Simulation summary

| crystal | case | method | remark | result |
|---|---|---|---|---|
| Ge(111), with one H on each top Ge atom | ordered monolayer of the alkene C10H20 (Ge-H* + R-CH=CH2 → Ge-CH2CH2R*, R = octyl), 4.81 molecules per nm², 2 per cell | optB88-vdW on rev-vdW-DF2 geometries | this kind of calculation missed its lab check; such changes were mostly too negative | coating-induced work function change Δφ from the vacuum level shift under flat-band conditions -0.89 eV |
| pristine (100) facet of Cu | ordered monolayer of the amine C6H7N (R-NH2 → RNH2*, R = phenyl), Γ = 4.51 molecules nm⁻², 2/cell | BEEF-vdW on rev-vdW-DF2 geometries | this kind of calculation missed its lab check; such changes were mostly too negative; not every molecule is bonded to the surface | work function shift relative to the uncoated surface -1.22 eV |
| bare Pt(111) | ordered monolayer of the carboxylic acid C12H22O2 (R-COOH → RCOO* + ½ H2, R = undec-10-enyl), 3.75 molecules per nm², 1 per cell | BEEF-vdW on rev-vdW-DF2 geometries | this kind of calculation missed its lab check; such changes were mostly too negative | work function shift relative to the uncoated surface -1.50 eV |
| bare Ta(110) | ordered monolayer of the alkyne C6H10 (R-C≡CH → RCC* + ½ H2, R = butyl), 4.35 molecules per nm², 1 per cell | rev-vdW-DF2 | this kind of calculation missed its lab check; such changes were mostly too negative | work function shift relative to the uncoated surface -0.99 eV |
| pristine (111) facet of Au | ordered monolayer of the phosphonic acid C2H7O3P (R-PO(OH)2 → RPO3H* + ½ H2, R = ethyl), Γ = 3.43 molecules nm⁻², 1/cell | rev-vdW-DF2 | this kind of calculation missed its lab check; such changes were mostly too negative; without the herringbone reconstruction | work function shift relative to the uncoated surface -0.85 eV |
| clean rutile SnO2 (110) surface | ordered monolayer of the phosphonic acid C6H2F5O3P (R-PO(OH)2 → RPO3H* + H*, R = pentafluorophenyl, H* on a surface anion), Γ = 1.86 molecules nm⁻², 2/cell | optB88-vdW on rev-vdW-DF2 geometries | this kind of calculation missed its lab check; sensitive to the slab's thickness; such changes were mostly too negative; protons moved, so the layer isn't quite the equation's product | coating-induced work function change Δφ from the vacuum level shift under flat-band conditions -0.03 eV |
| hydroxylated m-ZrO2 (-111) facet with 4.5 bridging OH groups per nm² | ordered monolayer of the aminosilane C10H17NSi (O-H* + R-SiMe2(NMe2) → O-SiMe2R* + HNMe2, R = phenyl), Γ = 2.25 molecules nm⁻², 1/cell | optB88-vdW on rev-vdW-DF2 geometries | this kind of calculation missed its lab check; such changes were mostly too negative | coating-induced work function change Δφ from the vacuum level shift under flat-band conditions -0.47 eV |
| bare AlN(10-10) surface | ordered monolayer of the thiol C4H10S (R-SH → RS* + H*, R = butyl, H* on a surface anion), Γ = 2.59 molecules nm⁻², 2/cell | BEEF-vdW on rev-vdW-DF2 geometries | this kind of calculation missed its lab check; such changes were mostly too negative | coating-induced work function change Δφ from the vacuum level shift under flat-band conditions -0.75 eV |
| pristine (111) facet of Ir | ordered monolayer of the carboxylic acid C7H6O2 (R-COOH → RCOO* + ½ H2, R = phenyl), Γ = 5.24 molecules nm⁻², 2/cell | optB88-vdW on rev-vdW-DF2 geometries | this kind of calculation missed its lab check; such changes were mostly too negative; noisy by about 0.05 eV | work function shift relative to the uncoated surface -2.44 eV |
| bare tetragonal SrTiO3(001), TiO2-ended | ordered monolayer of the phosphonic acid C6H7O3P (R-PO(OH)2 → RPO3H* + H*, R = phenyl, H* on a surface anion), Γ = 2.2 molecules nm⁻², 2/cell | BEEF-vdW on rev-vdW-DF2 geometries | this kind of calculation missed its lab check; such changes were mostly too negative | coating-induced work function change Δφ from the vacuum level shift under flat-band conditions -0.76 eV |
| pristine (110) facet of Mo | ordered monolayer of the alcohol C8H18O (R-OH → RO* + ½ H2, R = octyl), Γ = 4.09 molecules nm⁻², 2/cell | r2SCAN+rVV10 on rev-vdW-DF2 geometries | this kind of calculation missed its lab check; such changes were mostly too negative | work function shift relative to the uncoated surface -2.06 eV |
| pristine (0001) facet of Ti | ordered monolayer of the carboxylic acid C5H10O2 (R-COOH → RCOO* + ½ H2, R = butyl), Γ = 3.85 molecules nm⁻², 2/cell | r2SCAN+rVV10 on rev-vdW-DF2 geometries | this kind of calculation missed its lab check; r2SCAN+rVV10's magnetism here may be an artefact; such changes were mostly too negative; a carboxylate has bent over, and binds through its carbon too; without spin, though the layer may be magnetic | work function shift relative to the uncoated surface -1.78 eV |
| bare NiAl(110) | ordered monolayer of the sulfonic acid C12H26O3S (R-SO3H → RSO3* + ½ H2, R = dodecyl), 4.33 molecules per nm², 1 per cell | optB88-vdW on rev-vdW-DF2 geometries | this kind of calculation missed its lab check; such changes were mostly too negative; noisy by about 0.05 eV | work function shift relative to the uncoated surface -1.39 eV |
| bare Al(111) | ordered monolayer of the phosphonic acid C11H26NO3P (R-PO(OH)2 → RPO3H* + ½ H2, R = 11-aminoundecyl), 4.15 molecules per nm², 2 per cell | BEEF-vdW on rev-vdW-DF2 geometries | this kind of calculation missed its lab check; such changes were mostly too negative; a thicker slab binds a little more weakly | work function shift relative to the uncoated surface -2.04 eV |
| pristine (111) facet of Ag | ordered monolayer of the phosphonic acid C11H25O3P (R-PO(OH)2 → RPO3H* + ½ H2, R = undecyl), Γ = 3.47 molecules nm⁻², 1/cell | rev-vdW-DF2 | this kind of calculation missed its lab check; such changes were mostly too negative | work function shift relative to the uncoated surface -0.52 eV |
| pristine (111) facet of Rh | ordered monolayer of the thiol C12H10S (R-SH → RS* + ½ H2, R = biphenyl-4-yl), Γ = 4.6 molecules nm⁻², 2/cell | optB88-vdW on rev-vdW-DF2 geometries | this kind of calculation missed its lab check; such changes were mostly too negative; noisy by about 0.05 eV | work function shift relative to the uncoated surface -2.21 eV |